Computed values

Q: What does scalar-relativistic r²SCAN give for a neutral Cr atom interacting with a neutral Sb atom in vacuum (lowest electronic state found, spin-unrestricted)?
A: The expectation value of S² at a separation of 1.3 Å is 8.77, the expectation value of S² at a separation of 1.4 Å is 8.85, the expectation value of S² at a separation of 1.5 Å is 8.86, the expectation value of S² at a separation of 1.6 Å is 4.04, the expectation value of S² at a separation of 1.8 Å is 4.26 and the expectation value of S² at a separation of 2 Å is 4.64.

Task: estimate the ωB97M-V with measured sublimation enthalpies and rev-vdW-DF2's formation energy of the solid result for the reaction Ru(C6H6)(chd)(g) + SiCl4(g) + H2(g) → RuSi(s) + 2 C6H6(g) + 4 HCl(g) (chd: 1,3-cyclohexadiene) (remark: this method missed its lab check).
Answer: reaction enthalpy at 298 K 0.42 eV

Task: estimate the r²SCAN+rVV10 result for anatase-type TiO2 with Ti-site co-doping by 2 La and 1 Mo per 8 formula units (lowest arrangement found, stress-free, space group P1) (remark: not checked against measurements; the anatase cell is probably only metastable; the anatase cell is partly reconstructed).
Answer: mean Ti–X distance (X = bonded atom) 1.925 angstrom, minimum first-shell bond length R_min of Ti 1.795 angstrom, CN_eff(Ti) 5.3, maximum displacement of titanium atoms from their ideal sites 0.85 angstrom, mean La–X distance (X = bonded atom) 2.426 angstrom and minimum first-shell bond length R_min of La 2.282 angstrom

Task: estimate the HSE result for an O vacancy in amorphous In-Zn oxide (In:Zn = 1:1) (162-atom sample no. 1, Fermi level at the conduction band minimum, against ½O2) (remark: a learned potential made the glass; not checked against measurements; corrected for the glass's own relaxation).
Answer: formation energy of the energetically most favourable site, charge +2 1.70 eV

Task: estimate the harmonic transition-state theory on optB88-vdW//rev-vdW-DF2 result for MoH2* + H* -> MoH* + H2* on Mo (321) (remark: the same calculation in rev-vdW-DF2 missed its lab check on barriers; only an estimate, as no saddle converged).
Answer: log10 of the forward rate coefficient in s⁻¹ per surface site at 200 °C, for unit coverages of the reactants 1.9, log10 of the forward rate coefficient in s⁻¹ per surface site at 300 °C, for unit coverages of the reactants 4.1, log10 of the forward rate coefficient in s⁻¹ per surface site at 400 °C, for unit coverages of the reactants 5.6 and log10 of the reverse rate constant in s⁻¹ at 300 °C, per site at unit coverages 12.1

Task: estimate the rev-vdW-DF2//r²SCAN+rVV10 result for tetrakis(dimethylamido)hafnium adsorbed on a full inhibitor layer of acetylacetone (enol) (bound by Hacac → C5H7O2* + ½ H2; 3.4 per nm²) on bare TiN(100) (1.78 nm² cell) (remark: not checked against measurements; its electronic state is in doubt).
Answer: molecular E_ads, negative for exothermic adsorption -0.60 eV

Q: What does LAK on r²SCAN geometries give for an In atom (bonded to 6 O; to 5 O without the defect; 2.64 Å from the defect) at interstitial H (charge -1; as a hydroxyl; nearest metals Zn at 2.5 Å, In at 2.6 Å, In at 2.8 Å, In at 2.9 Å and In at 2.9 Å) in a-InZnO (In:Zn = 5:1) (remark: such values missed their lab check, which had only other elements; a learned potential made the glass; it may ionize in a larger cell; metals trap two of the electrons, and in HSE06 such forms are almost never as stable as charge +1; includes a lasting rearrangement of the glass)?
A: The QCC C_Q for In-115 is 136 MHz.

Task: estimate the r²SCAN molecular dynamics result for one impact of a neutral 15 eV Ar atom on fluorinated m-HfO2(-111) (18.3 F/nm²) (incident along the normal, aimed at a point 0.1 Å from the highest Hf atom, on a line that passes 0.54 Å from F 1.8 Å above the top and 0.10 Å from Hf at the top, slab at 0 K, depths below the host's highest atom, negative above it) (remark: the total energy wasn't well conserved; one trajectory, not a mean).
Answer: total kinetic energy of the slab atoms after 64.2 fs 6.39 eV, total kinetic energy of the slab atoms after 92.9 fs 5.80 eV, total kinetic energy of the slab atoms after 119.9 fs 5.14 eV, total kinetic energy of the slab atoms after 140.9 fs 4.26 eV, total kinetic energy of the slab atoms after 182.9 fs 4.71 eV and total kinetic energy of the slab atoms after 203.9 fs 5.17 eV

Q: What does BEEF-vdW on rescaled rev-vdW-DF2 geometries give for C-substituted PtSi(011) (Si-terminated, one Si → C, site depth 1.9 Å) (axes b < a < c, C relaxes off the site) (remark: the same calculation in rev-vdW-DF2 missed its lab check on pure metals)?
A: The substitution energy E_subst with CH4 gas minus 2 H2 as the C source and solid Si as the Si sink is 4.49 eV and the segregation energy ΔE_seg referenced to a like site 5.1 Å beneath the surface (negative values favour this site) is -0.20 eV.

Q: What does r²SCAN give for slip by 1/2[1-10] on the (110) plane in cubic SiC [F-43m]?
A: The magnitude of the slip displacement vector is 3.080 angstrom.

Q: What does ωB97M-V//ωB97X-D3(BJ) give for the gas-phase ion-pair formation e⁻ + Ta(O)Me → TaO⁺ + CH3⁻ + e⁻ (remark: not checked against measurements; spin-contaminated)?
A: The thermochemical threshold Eth(0 K) is 10.62 eV.

Q: What does optB88-vdW//rev-vdW-DF2 give for TaHBr4* on Al-terminated Al3Ta(110) (remark: the same calculation in rev-vdW-DF2 missed its lab check)?
A: The energy of formation from Ta(s), HBr(g) and H2(g) is -5.99 eV.

Q: What does optB88-vdW//rev-vdW-DF2 give for CH3CCC(CH3)O on Al/Rh-terminated RhAl(110) (remark: the same calculation in rev-vdW-DF2 missed its lab check)?
A: The adsorption energy (negative values indicate binding) is -2.76 eV and the ΔE_form with CH4, H2O and H2 gases as the energy reference is 4.57 eV.

Q: What does transition-state theory on rev-vdW-DF2//r²SCAN+rVV10 give for tetrakis(dimethylamido)hafnium adsorbed on a full inhibitor layer of butyl(dimethylamino)dimethylsilane (bound by SiMe2(nBu)(NMe2) → SiC8H20N* + ½ H2; 2.0 per nm²) on clean W(110) surface (1.48 nm² cell) (remark: not checked against measurements; with estimated vibrations)?
A: The activation energy of non-dissociative desorption at 250 °C (Arrhenius) is 0.70 eV, the log10 of the rate coefficient for molecular desorption in s⁻¹ at 150 °C is 10.7 and the log10 of the rate coefficient for molecular desorption in s⁻¹ at 250 °C is 12.4.

Task: estimate the binary-encounter-Bethe (BEB) theory on Hartree-Fock orbitals with an ωB97M-V threshold result for gaseous SeOBr (name: bromooxoselenium) (remark: not checked against measurements).
Answer: total cross section for ionization by electron impact at 10 eV 0.0371 Å², total cross section for ionization by electron impact at 12 eV 0.287 Å², total cross section for ionization by electron impact at 15 eV 1.42 Å², total cross section for ionization by electron impact at 20 eV 3.39 Å², total cross section for ionization by electron impact at 30 eV 6.02 Å² and total cross section for ionization by electron impact at 50 eV 8.10 Å²

Q: What does LC-ωPBE-D3(BJ)/SMD//B3LYP-D4 give for the aqueous cleavage of the Si-Si bond of SiH(SiH3)2-SiH3 (a cluster model of silicon) by HCl (3 further explicit waters, etchant at 1 mol/L, its parts already together, direct path with no adduct) (remark: this method missed its lab check; the change with temperature is unreliable)?
A: The log10(k_Eyring/s⁻¹) per bond at 80 °C with 1 mol/L pre-associated etchant is -10.0.

Q: What does rev-vdW-DF2 give for Sn on B's site beside Cl on N's site in free-standing monolayer h-BN (remark: depends on the cell's size; not checked against measurements)?
A: The formation energy when neutral (from α-Sn, Cl2 gas, α-B and N2 gas) is 6.55 eV.

Task: estimate the r²SCAN+rVV10//rev-vdW-DF2 result for the reaction Al(acac)I* → AlI* + acac* on Al-terminated θ-CuAl2(001) (acac: acetylacetonate) (remark: the same calculation in rev-vdW-DF2 missed its lab check; the surface itself rearranges).
Answer: transition-state energy relative to the adsorbed reactant 1.24 eV

Q: What does PBE0-D3(BJ)//ωB97X-D3(BJ) give for dissociative electron attachment to gas-phase Ti(NCO)4 forming NCO⁻ and Ti(NCO)3 (remark: not checked against measurements)?
A: The thermochemical threshold Eth(0 K) is 0.70 eV.

Q: What does r²SCAN on HSE06 geometries give for a missing zinc atom in monoclinic InGaZnO4 [P2/m] (Ga and Zn ordered in rows, charge -1, spin 1/2, about Cs symmetry, nucleus: In with 6 O at 2.13 to 2.23 Å, 2.21 Å from the atom with the most spin, mean of 2 alike) (remark: this charge is never the stable one; the isotropic part lacks core polarization)?
A: The isotropic hyperfine coupling constant a_iso for ¹¹⁵In is -173 MHz and the axial hyperfine parameter b for indium-115 (with A∥ = a + 2b) is 1.15 MHz.

Task: estimate the TASK on r²SCAN geometries result for Cd-doped GaAs (F-43m, 8.1×10²⁰ cm⁻³, 3.7% of Ga sites substituted) (periodic array of neutral dopants, at the undoped r2SCAN lattice, no spin-orbit coupling) (remark: not checked against measurements).
Answer: energy of the L valley above the CBM (undoped) 0.337 eV and doping-induced shift of the L valley relative to the conduction band edge 0.018 eV

Task: estimate the LAK with a full core hole on r²SCAN geometries result for an O atom (neighbours Zn at 1.88 Å (which has 4 O), Zn at 2.00 Å (5 O), In at 2.13 Å (7 O), Zn at 2.32 Å (5 O)) in amorphous 5:1:6 indium-gallium-zinc oxide (defect-free, quenched sample 1, 1 eV broadening, energy scale calibrated to ZnO's measured peak) (remark: such values missed their lab check; a learned potential made the glass).
Answer: O K-edge absorption onset at a cross section of 0.25 Mb 531.61 eV, E_centroid (O K-edge XAS, 528–548 eV) 538.53 eV, X-ray absorption peak energy Ep (O K edge, 1st of 3 peaks) 533.5 eV, O K-edge NEXAFS peak energy (2nd peak out of 3) 539.2 eV and position of the 3rd of 3 oxygen K-edge X-ray absorption peaks 542.0 eV

Q: What does rev-vdW-DF2//r²SCAN+rVV10 give for the reaction Zn(py)2* + 2 F* → Zn vacancy + ZnF2(py)2(g) (py = pyridine) at a top Zn atom (originally bonded to 5 F) on (110) facet of ZnF2 (1.65 nm² cell) (remark: not checked against measurements; a state may be metastable)?
A: The desorption energy (E_des) of the etch product is 3.36 eV.

Q: What does rev-vdW-DF2 give for the band of the bend of SiH bonded to three Si (2 modes per cell) at the reacting site before the step Si-H* + Hf(NEtMe)4 → Si-NEtMe* + HfH(NEtMe)3 on Si(100)-(2×1), with one H on each dimer atom (1.2 nm² cell) (remark: not checked against measurements)?
A: The infrared band strength per cell for out-of-plane polarisation is 0.2 km/mol.